DFT results

Pt diffusion along the coincident-site Cu(111)/Si3N4(0001) heterointerface (β-Si3N4), surface cell ratio 9:1, misorientation 0°, ε1 = -0.3% and ε2 = -0.3% in Si3N4 by PBEsol (remark: the same calculation in r2SCAN missed its lab check; an idealized interface; may depend on the cell's width) => Em(Pt_i) along [-101], interstitial or interstitialcy 2.83 eV, Em(Pt_i) along [1-21], interstitial or interstitialcy 2.83 eV